Calculated properties

compound & case & theory & remark & migration barrier in the easiest direction minus the bulk's, plus the segregation energy [eV] \\
\hline
Al interstitial migrating along the Σ3 (112)[1$\bar{1}$0] symmetric tilt boundary of a bicrystal of CsCl-type RhAl & - & r²SCAN & not checked against measurements; a path might leave an antisite behind & -2.52 \\
diffusion of the Si vacancy along the (114)[1-10] symmetric tilt grain boundary in C11b WSi2 & - & RPBE & not checked against measurements & -1.72 \\
diffusion of the Si vacancy along the coincidence interface of tetragonal WSi2(110) with Ta-terminated WC-type TaN(0001) & matched at 4:9 surface cells, rotated by 0.2°, TaN strained by 3.1% and 2.3% & r²SCAN & this method missed its lab check; an idealized interface & -0.52 \\